baddeleyite-type HfO2, defect pair of Al substituting for Hf and W substituting for Hf (AlHf–WHf), charge -1, spin 1, about C1 symmetry, nucleus: Hf with 7 O at 2.03 to 2.26 Å, 3.57 Å from the atom with the most spin | DD-PBE0 on HSE06 geometries (remark: hardly checked against measurements for such a metal; the isotropic part lacks core polarization) | isotropic hyperfine coupling constant of ¹⁷⁷Hf 5.47 MHz | dipolar ¹⁷⁷Hf hyperfine coupling constant T (A∥ = a_iso + 2T) 0.28 MHz